| Crystal | Space group | Case | Theory | Remark | Result |
|---|---|---|---|---|---|
| Nb3TaZr2N6 | Pm, no. 6 | oxygen substituting for nitrogen (next to 3 Nb and 3 Zr), 1 of 12 replaced | DFT (PBEsol) | doubtful: it relaxed to a cell whose proportions differ from the given one's by over 8% | D(E) averaged from about 0.4 eV below to about 0.4 eV above EF 0.317 states/eV per atom |
| Hf8CN7 | P2/m, no. 10 | neutral nitrogen vacancy (site 4 of 5), 32-atom supercell | r2SCAN+D3(BJ)+SOC | - | D(E) averaged from about 0.4 eV below to about 0.4 eV above EF 0.241 states/eV per atom |
| GaMn8Zr3 | P3m1, no. 156 | - | BEEF-vdW | - | D(E) averaged from about 0.4 eV below to about 0.4 eV above EF 1.208 states/eV per atom; spin polarisation in the vicinity of the Fermi level 7.34 %; largest atomic spin magnetic moment 1.105 Bohr magnetons |
| CoNi2Zn | I4/mmm | neutral Zn-on-Ni antisite, 32-atom cell | r2SCAN meta-GGA | - | D(E) averaged from about 0.4 eV below to about 0.4 eV above EF 0.717 states/eV per atom; spin polarisation in the vicinity of the Fermi level -58.89 %; total spin magnetic moment of the cell 20.44 Bohr magnetons; largest atomic spin magnetic moment 1.911 Bohr magnetons |
| Mo2CaGe2C | P4/mmm, no. 123 | - | N12 | - | D(E) averaged from about 0.4 eV below to about 0.4 eV above EF 0.504 states/eV per atom |
| V8SeS3 | I4mm, no. 107 | - | MS-PBEl | - | D(E) averaged from about 0.4 eV below to about 0.4 eV above EF 0.707 states/eV per atom |
| Pd6Ba2GeAs | R-3m, no. 166 | neutral barium vacancy, 30-atom supercell | DFT (PBEsol) | - | D(E) averaged from about 0.4 eV below to about 0.4 eV above EF 0.388 states/eV per atom |
| In3Al2N3As2 | Cm | - | DFT (PBEsol) | - | D(E) averaged from about 0.4 eV below to about 0.4 eV above EF 0.073 states/eV per atom |